Calculated properties

LaTmSe3 (lanthanum thulium selenide) (Cmcm) was studied in HSE06 (remark: 4f levels left out), where its calculated Eg (direct) equals 1.65 eV and its calculated energy gap including spin-orbit interaction equals 1.06 eV.
Within HSE06, Mn7Ge3O20 (Cm) is found to have a calculated Eg (direct) of 3.40 eV.
Zn2Sn5P8 (zinc tin phosphide) (P-42m) was studied in HSE06, where its calculated Eg (direct) equals 1.37 eV.
Within HSE06, thallium hexafluoroantimonate (R-3) is found to have a calculated Eg (direct) of 5.68 eV and a calculated energy gap including spin-orbit interaction of 5.41 eV.
Within HSEsol, SrNdGaO4 (strontium neodymium gallium oxide) (Aem2) (remark: 4f levels left out) is found to have a calculated Eg (direct) of 5.11 eV and a calculated energy gap including spin-orbit interaction of 5.10 eV.
Measurements on Sb2O5 (C2/c) find a density of 6.7 g/cm³. Measurements on Sb2O5 (phase not stated) find a band gap of 3.0 eV (anodic passive film on the metal). antimony pentoxide (P21) was studied in HSE06, where its calculated Eg (direct) equals 2.94 eV, its calculated energy gap including spin-orbit interaction equals 2.94 eV, its density equals 6.13 g cm⁻³ and its energy relative to the most stable decomposition products equals -97 meV/atom.
Within HSE06, ordered Ge0.125Si0.875 (I213) is found to have a calculated Eg (direct) of 1.22 eV and a calculated energy gap including spin-orbit interaction of 1.07 eV.
SrBe4O5 (C2) was studied in r²SCAN, where its calculated Eg (direct) equals 4.73 eV.
Ba3Hf2TaNbO12 (Cm) was studied in HSE06, where its calculated Eg (direct) equals 4.62 eV, its density equals 7.42 g cm⁻³ and its energy relative to the most stable decomposition products equals 42 meV/atom.
Within HSE06, Ba7AgCu8Si16O48 (P1) is found to have a calculated Eg (direct) of 1.75 eV, a density of 4.17 g cm⁻³ and an energy relative to the most stable decomposition products of 21 meV/atom.
Within HSE06, Zn2AsBr (I-42d) is found to have a calculated Eg (direct) of 2.30 eV and a calculated energy gap including spin-orbit interaction of 2.18 eV.
Ba4Zn4Ge19 (barium zinc germanide) (R3c) was studied in HSE06, where its calculated Eg (direct) equals 0.55 eV and its calculated energy gap including spin-orbit interaction equals 0.55 eV.
scandium tantalate (P-421m) was studied in HSE06, where its calculated Eg (direct) equals 5.07 eV and its calculated energy gap including spin-orbit interaction equals 4.73 eV.
RaZn3O4 (radium zinc oxide) (P2/c) was studied in HSE06, where its calculated Eg (direct) equals 3.15 eV and its calculated energy gap including spin-orbit interaction equals 3.03 eV.
Within HSE06, sodium disilicate (I-4c2) is found to have a calculated Eg (direct) of 5.46 eV.
Within HSE06, BaSrNF (R3m) is found to have a calculated Eg (direct) of 2.50 eV and a calculated energy gap including spin-orbit interaction of 2.44 eV.
Cu3NbO6 (copper niobium oxide) (Ia-3) was studied in r²SCAN, where its calculated Eg (direct) equals 0.19 eV.
LiGdSi2N4 (Pca21) was studied in HSE06, where its calculated Eg (direct) equals 4.38 eV.
AgNb2O6 (P21/c) was studied in HSE06, where its calculated Eg (direct) equals 2.13 eV.
titanium disulfide (C2/m) was studied in r²SCAN+rVV10, where its calculated Eg (direct) equals 0.35 eV.
Ca3Cd2O5 (calcium cadmium oxide) (Immm) was studied in HSE06, where its calculated Eg (direct) equals 3.04 eV.
Within HSE06, GaAl2As3 (gallium aluminum arsenide) (Pbca) is found to have a calculated Eg (direct) of 2.15 eV and a calculated energy gap including spin-orbit interaction of 1.85 eV.
Within HSE06, K2O2 (P-62m) is found to have a calculated Eg (direct) of 4.09 eV.
CdIn3GeN5 (C2221) was studied in HSE06, where its calculated Eg (direct) equals 0.90 eV and its calculated energy gap including spin-orbit interaction equals 0.87 eV.
Within HSE06, Ba3Cu2ScInO5Te2 (C2/m) is found to have a calculated Eg (direct) of 1.62 eV, a calculated energy gap including spin-orbit interaction of 1.40 eV, a density of 6.48 g cm⁻³ and an energy relative to the most stable decomposition products of -6 meV/atom.
CuZnScS3 (copper zinc scandium sulfide) (R3m) was studied in HSE06, where its calculated Eg (direct) equals 2.56 eV.
Zr2O3S (P21) was studied in HSE06, where its calculated Eg (direct) equals 4.31 eV and its calculated energy gap including spin-orbit interaction equals 4.09 eV.
RbYSiS4 (P21) was studied in HSE06, where its calculated Eg (direct) equals 3.95 eV.
MgGeV2O8 (C2/m) was studied in HSE06, where its calculated Eg (direct) equals 5.04 eV, its density equals 3.86 g cm⁻³ and its energy relative to the most stable decomposition products equals 29 meV/atom.
Sr3SnO4(O2) (P21/c) was studied in HSE06, where its calculated Eg (direct) equals 4.61 eV and its calculated energy gap including spin-orbit interaction equals 4.39 eV.
As measured, Ga2S3 (Cc) has a band gap of 3.2 eV. Ga2S3 (C222) was studied in r²SCAN, where its calculated Eg (direct) equals 1.98 eV.
Ba2SrAs2 (barium strontium arsenide) (P21/c) was studied in HSE06, where its calculated Eg (direct) equals 1.48 eV.